| Formula | System | Theory | Remark | Intrinsic activation energy of the surface step, from the adsorbed reactant [eV] |
|---|---|---|---|---|
| the reaction CH2CH2CO* → CHCH2CO* + H* on Ir(100) | - | r2SCAN+rVV10//rev-vdW-DF2 | the same calculation in rev-vdW-DF2 missed its lab check | 0.36 |
| the reaction MoH2Cp2* → MoH2(cyclo[CCHCHCHCH])(Cp)* + H* on Mo(110) precovered with 1.7 (Cp) per nm² | 1.75 nm² cell | optB88-vdW//rev-vdW-DF2 | the same calculation in rev-vdW-DF2 missed its lab check on clean surfaces' barriers; an adsorbate's ring lies on the surface, and has nearly left its metal | 1.00 |
| O2(ads) → 2 O(ads) on Rh(211) with 5.6 preadsorbed Cl atoms per nm² | surface cell area 1.07 nm² | optB88-vdW//rev-vdW-DF2 | the same calculation in rev-vdW-DF2 missed its lab check on clean surfaces' barriers; an adsorbed state may be short-lived; the saddle is mainly another motion than the bond's breaking | 0.16 |
| CH3CH(CH3)OH* dissociation to CH3CH(CH3)O* and H* on Ru(0001) with 1.9 preadsorbed methylcyclopentadienyl groups per nm² | surface cell area 1.59 nm² | RPBE//rev-vdW-DF2 | the reactant is unbound in this method, so this means little | 0.73 |